Calculated properties

Q: What does HSE06 on r2SCAN geometries give for cubic SrTiO3 (Pm-3m) with Nb on 12.5% of the Ti sites (2.1×10²¹ cm⁻³) (periodic array of neutral dopants, at the undoped r2SCAN lattice, no spin-orbit coupling) (remark: not checked against measurements; forms that distort the whole host were lower)?
A: The doping-induced valence-band-edge shift ΔEv for the lowest split component (minority spin) is -0.323 eV, the spectral weight of the lowest-energy component of the split valence band maximum in the minority-spin channel is 26 %, the ΔE_VBM (doped − undoped, 2nd-lowest sublevel, minority spin) is -0.130 eV and the minority-spin spectral weight of the second-lowest level of the split valence band edge is 73 %.

Q: What does harmonic transition-state theory on RPBE//rev-vdW-DF2 give for the reaction Rh(CH2CHCH2)(CO)2* → Rh(CH2CHCH2)(CO)* + CO* on Si-terminated MnP-type RhSi(011) (axes b < a < c) precovered with 7.6 I per nm² (1.58 nm² cell) (remark: an adsorbed state may be short-lived; may be too fast, as any rise to the separated fragments isn't counted; the reactant is unbound in this method, so this means little)?
A: The log10(k1/s⁻¹), forward step, T = 200 °C is 1.3, the log10(k1/s⁻¹), forward step, T = 300 °C is 3.5 and the log10(k1/s⁻¹), forward step, T = 400 °C is 5.0.

Task: estimate the rev-vdW-DF2 result for solid Mg(C6H8B)2 (C6H8B has SMILES CB1C=C[CH-]C=C1) (molecular crystal, space group P21/c, 2 formula units per primitive cell) (remark: this method missed its lab check on differences between like compounds; probably too high, as the crystal has no thermal expansion or disorder; a very soft mode may overstate the entropy and pressure).
Answer: ΔS_subl (T = 298 K, P = 1 bar) 216 J/(mol K)

Q: What does r2SCAN give for P replacing N neighboring a N self-interstitial in GaN (charge +1, C1 symmetry, local vibrational mode: the 2nd highest of 6 found about its light atoms) (remark: may lie within the host's longitudinal optical band)?
A: The inclination to the c axis of the motion of the nitrogen atom in the defect is 45 deg.

Task: estimate the HSE06 result for Ag on Zr's site in PbZrO3 (Pbam) (remark: less sure for a partly filled d or f shell; a charge may not be stable; the carriers may be the host's own; the host's gap is unsure).
Answer: donor level (1+/0) above Ev 0.09 eV and donor level (1+/0) below Ec 3.84 eV

Q: What does PBE0-D3(BJ)/SMD//B3LYP-D4 with no outer waters give for the aqueous conversion of [Bi(C2H8N2)2(H2O)4]³⁺ (distorted dodecahedral, singlet, ligand bound by 4 amine N) to [Bi(C2H8N2)2(H2O)3]³⁺ (pentagonal bipyramidal, singlet, ligand bound by 4 amine N) (balanced by liquid water; ligand, in any protonation state: ethylenediamine) (remark: not checked against measurements)?
A: The ΔG⦵ at 25 °C is -10.0 kJ mol⁻¹.

Task: estimate the harmonic transition-state theory on RPBE//rev-vdW-DF2 result for the reaction Ru(chd)(CO)3* → Ru(cyclo[CH2CHCHCHCHCH])(CO)3* + H* on Al-terminated RuAl(100) precovered with 22.3 Ru per nm² (1.61 nm² cell, chd: 1,3-cyclohexadiene) (remark: the program warned about an electronic state; the layer rearranges into a higher form than its reference, and a lower one may exist; the search may have missed a lower arrangement of the layer; may be too fast, as any rise to the separated fragments isn't counted; further bonds break past the saddle).
Answer: log10 of the reactive sticking probability at 300 °C 0.0

Q: What does ωB97M-V/SMD//B3LYP-D4 give for the HF2⁻-driven Si-O bond-breaking step of Si(CH3)2-O within the low-k organosilicate model ring Si(CH3)2O(SiH2O)3, in water (3 further explicit waters, etchant at 1 mol/L, associative path) (remark: this method missed its lab check)?
A: The Gibbs free energy of association of the separated reactants into the reactant complex at 25 °C is 32.5 kJ mol⁻¹, the ΔG‡(TS1) vs. separated reactants (Si–F formation, 25 °C) is 71.2 kJ mol⁻¹, the free energy of the adduct intermediate relative to the isolated reactants at 25 °C is 67.3 kJ mol⁻¹ and the Gibbs free energy of the product complex relative to the separated reactants at 25 °C is 22.5 kJ mol⁻¹.

Q: What does HSE06 on r2SCAN+rVV10 geometries give for polar o-phase HfO2 (Pca2_1) doped with Sr on 3.12% of cation sites, with 1.56% of the O sites vacant for charge compensation and a further 1.56% vacant uncompensated (stress-free, one quasi-random Hf31SrO62 cell, uniform polarization reversal through the tetragonal structure) (remark: the tetragonal structure is distorted)?
A: The computed Eg (at the transition state) is 2.57 eV.

Task: estimate the ωB97M-V/SMD//B3LYP-D4 result for the second intermediate minimum on the reaction profile for Si–N scission by HF2⁻ in the water-solvated silicon nitride model cluster Si(NH2)2(OH)-NHSiH3 (2 further explicit waters, etchant at 1 mol/L, associative path; at this point: adduct).
Answer: Wiberg bond index of the Si–N bond to the leaving group 0.58, IAO partial charge of the central Si 1.81 e and q_IAO(leaving N) -1.16 e

Q: What does PBEsol (partly with r2SCAN force constants) + T-matrix and Boltzmann transport give for Se replacing O in α-Al2O3 (charge +4, Se relaxed off the site, like an interstitial beside a vacancy, no free-carrier scattering, 1e20 defects/cm³, averaged over directions) (remark: the same calculation in r2SCAN missed its lab check on dopants that give free carriers)?
A: The lattice thermal conductivity at 300 K with defect scattering from the mass difference only is 30.1 W/(m·K).

Task: estimate the rev-vdW-DF2 result for the band of the twist of CH2 bonded to C and O (the lower in wavenumber of 2 such; one mode per cell) at the reacting site after the step O-HfCl3* + glycol → O-HfCl2(OCH2CH2OH)* + HCl (earlier: HfCl4 binds at O-H and loses Cl as HCl) on α-cristobalite SiO2(101) with 4.9 single silanols per nm² (1.6 nm² cell) (remark: not checked against measurements; the product may have lower forms).
Answer: out-of-plane IR intensity per cell 0.1 km/mol

Task: estimate the r2SCAN+rVV10//rev-vdW-DF2 result for the reaction H2O* → OH* + H* on Ir(111) precovered with 1.9 hfac per nm² (1.61 nm² cell, hfac: hexafluoroacetylacetonate) (remark: the same calculation in rev-vdW-DF2 missed its lab check on clean surfaces' barriers; the layer rearranges into a higher form than its reference, and a lower one may exist).
Answer: transition-state energy relative to the adsorbed reactant 1.16 eV and Ea,rev (from separately adsorbed products) 0.59 eV

Q: What does r2SCAN + one-dimensional multiphonon theory with HSE06 coupling give for N on O's site next to interstitial H in InGaZnO4 (P2/m) (with its cations ordered, on the O site with 2 Ga + 2 Zn neighbours at a mean 2.03 Å, net spin 1 μB at charge +1 and 0 μB at charge 0, in a metastable form at charge 0) (remark: one charge is never the lowest (negative U); the pair isn't bound at some charges; depends on where the coupling is taken; such values missed their lab check badly, and real capture can be far faster)?
A: The electron-capture cross section of the +1 charge state at 300 K, direct multiphonon process is 1.8e-14 cm².

Task: estimate the r2SCAN result for Lu-doped, O-deficient tetragonal HfO2 (P42/nmc) with Lu on 6.25% of cation sites and compensating vacancies on 1.56% of O sites (clamped to the polar phase's (111) plane at 0% biaxial strain, in its own lowest orientation, one quasi-random Hf30Lu2O63 cell) (remark: the same calculation in r2SCAN+rVV10 missed its lab check; the tetragonal cell is distorted, and is tetragonal only on average).
Answer: orientationally averaged static dielectric constant, clamped cell 43.2, static relative permittivity perpendicular to the film plane, strain held fixed, 4-fold axis inclined about 55° to the normal 39.8, minimum principal static dielectric constant (clamped, constant strain) 19.2, intermediate principal clamped static permittivity ε^S 45.4 and highest principal component of the static clamped-strain permittivity 65.1

Task: estimate the r2SCAN result for W on Hf's site next to a vacancy of O in monoclinic HfO2 (P21/c) (on the O site with 3 Hf neighbours at a mean 2.08 Å, net spin 2 μB at charge -2 and 1 μB at charge -3) (remark: the spin is unsure).
Answer: configuration-coordinate difference ΔQ between the q = -2 and q = -3 equilibrium geometries 2.25 amu^½ Å and maximum displacement of any atom between the q = -2 and q = -3 geometries 0.08 Å